Computed values

Calculations on MoTa2W3 [Amm2, #38] with PET-MAD-S 1.6 (machine-learned potential) yield a Voigt–Reuss–Hill shear modulus of 89.03 GPa, an aggregate Young's modulus Y (VRH) of 232.2 GPa, a Voigt-Reuss-Hill Poisson ratio ν_VRH of 0.304, an aggregate compressional wave velocity V_P of 4.322 km/s, a v_t (polycrystal) of 2.295 km/s and a θ_D from elastic constants of 299.8 K.
Calculations on In4AuSb5 [Imm2] with PET-OMAD-S (machine-learned potential) yield a Voigt–Reuss–Hill shear modulus of 7.55 GPa, an aggregate Young's modulus Y (VRH) of 21.44 GPa, a Voigt-Reuss-Hill Poisson ratio ν_VRH of 0.419, an aggregate compressional wave velocity V_P of 2.936 km/s, a v_t (polycrystal) of 1.095 km/s and a θ_D from elastic constants of 114.9 K.
With PBEsol+U, we obtain for Ba2OS3Sn [Immm, #71] a Voigt–Reuss–Hill shear modulus of 30.22 GPa, an aggregate Young's modulus Y (VRH) of 78.32 GPa, a Voigt-Reuss-Hill Poisson ratio ν_VRH of 0.296, an aggregate compressional wave velocity V_P of 4.535 km/s and a v_t (polycrystal) of 2.441 km/s.
Calculations on CdMgMo2N4 [P-3m1, #164] with PET-OMat-S (machine-learned potential) yield a Voigt–Reuss–Hill shear modulus of 96.28 GPa, an aggregate Young's modulus Y (VRH) of 251.7 GPa, a C11 of 437.5 GPa, a C12 of 144.6 GPa, a C13 of 97.17 GPa and a C33 of 410.1 GPa.